First-principles data

Task: estimate the HSE06 hybrid DFT result for the (100) tetragonal SrNi2Ga2 surface (space group No. 129) (8.4-Å-thick slab) (remark: doubtful: it includes the strain energy of another functional's geometry).
Answer: E_surf 1.00 J m-2

Q: What does r2SCAN+SOC give for substitutional As on the Sb site (site 8 of 8) in monoclinic ordered In0.125Ga0.875Sb (space group No. 8) (1 out of 24) (remark: doubtful: it includes the strain energy of another functional's geometry)?
A: The ΔE_sub is -0.25 eV.

Task: estimate the HISS+SOC result for a neutral N monovacancy (next to 4 Al) in monoclinic GaAl3N2As2 (space group No. 6) (32 atoms per supercell).
Answer: DOS near EF (about ±0.4 eV) 0.087 states/eV per atom

Task: estimate the HISS+SOC result for the (100) tetragonal ordered HgSe0.5Te0.5 surface (space group No. 115) (20.2-Å-thick slab).
Answer: electron affinity (EA) 4.85 eV

Task: estimate the r2SCAN+rVV10 result for a sheet of HfPt2S3Se3 (space group Cm) (2 layers) (remark: doubtful).
Answer: ionization potential (IP) 5.75 eV

Q: What does WC give for substitutional B on the O site in cubic BaFeO3 (1 out of 24)?
A: The DOS near EF (about ±0.4 eV) is 0.298 states/eV per atom and the spin polarisation of the electronic states near the Fermi level is -47.04 %.

Task: estimate the GW (G0W0 from r2SCAN) result for a neutral As vacancy (site 3 of 4) in BeAs2 (space group P21/c) (48-atom cell).
Answer: calculated width of the largest electronic gap close to EF 0.484 eV and calculated energy gap between occupied and unoccupied states 0.484 eV

Task: estimate the GGA-PBEsol result for the (001) tetragonal MnAlSi surface (space group No. 129) (22.8-Å-thick slab).
Answer: E_vac − EF 4.66 eV

Task: estimate the HISS result for the (010) monoclinic MgCdSSe surface (space group No. 8) (8.3-Å-thick slab) (remark: doubtful: it includes the strain energy of another functional's geometry).
Answer: E_surf 0.44 J m-2

Q: What does HSE06 hybrid DFT give for substitutional Zn on the Ga site (site 2 of 3) in tetragonal Y2RuNi3Ga4 (space group No. 115) (1 out of 16)?
A: The DOS near EF (about ±0.4 eV) is 0.410 states/eV per atom.

Q: What does HSE06 hybrid DFT give for a neutral Ba monovacancy in tetragonal BaAu2GeSn (space group No. 129) (30-atom cell, chemical potentials of the pure elements) (remark: doubtful: it includes the strain energy of another functional's geometry)?
A: The energy of formation is 3.86 eV.

Task: estimate the GGA-PBEsol result for a neutral O interstitial defect in orthorhombic MoIr2Al8 (space group No. 71) (44-atom cell, chemical potentials of the pure elements).
Answer: energy of formation -2.94 eV

Task: estimate the HLE17 result for substitutional Sb on the Pb site in trigonal Pb2Bi2Se5 (space group No. 164) (1 out of 8).
Answer: calculated width of the largest electronic gap close to EF 0.949 eV and calculated energy gap between occupied and unoccupied states 0.000 eV

Task: estimate the GGA-PBEsol result for the (10-10) hexagonal Zr3RhNi2Ga3 surface (space group No. 189) (6.0-Å-thick slab).
Answer: E_vac − EF 3.93 eV

Task: estimate the DFT-LDA result for a two-dimensional (2D) nanosheet of monoclinic Hf2Ti2Se7Te (space group No. 6) (1 monolayer).
Answer: calculated energy gap 0.00 eV

Q: What does HSE06 hybrid DFT give for substitutional Bi on the Te site in tetragonal USbTe (space group No. 129) (1 out of 8)?
A: The net spin magnetization integrated over the cell is 21.02 μB and the largest atomic spin magnetic moment is 2.687 μB.

Task: estimate the PET-OMat-S (machine-learned potential) result for a neutral Lu monovacancy in hexagonal RbLuO2 (space group No. 194) (32-atom cell, chemical potentials of the pure elements).
Answer: energy of formation 12.19 eV

Q: What does PET-OMAD-S (machine-learned potential) give for Ag2HfS2Se (space group C2/m)?
A: The atomic volume is 22.0 Å³/atom.

Task: estimate the DFT-LDA result for the (11-20) hexagonal V2RhC surface (space group No. 194) (7.1-Å-thick slab).
Answer: DOS near EF (about ±0.2 eV) 0.904 states/eV per atom

Task: estimate the AM05 result for a neutral native Sc interstitial in rhombohedral Y2Sc2GaN5 (space group No. 166) (30-atom cell, chemical potentials of the pure elements) (remark: doubtful: it includes the strain energy of another functional's geometry).
Answer: energy of formation 0.69 eV

Task: estimate the SevenNet-0 (machine-learned potential) result for orthorhombic Zr4C3O (space group No. 65).
Answer: atomic volume 13.0 Å³/atom

Q: What does r2SCAN meta-GGA give for monoclinic Pd2PtZn2O8 (space group No. 12)?
A: The formation energy referenced to the C2/m phases of Pd3Zn2O8 and Pt3Zn2O8 is -1.072 meV per atom.

Task: estimate the DFT-LDA result for a two-dimensional (2D) nanosheet of monoclinic HfZrS3Se (space group No. 12) (1 monolayer).
Answer: electron affinity (EA) 5.56 eV

Q: What does r2SCAN+D3(BJ)-ATM give for the (010) monoclinic V2Ti2O7 surface (space group No. 12) (8.6-Å-thick slab)?
A: The DOS near EF (about ±0.2 eV) is 0.388 states/eV per atom, the spin polarisation of the electronic states near the Fermi level is 100 % and the largest atomic spin magnetic moment is 1.805 μB.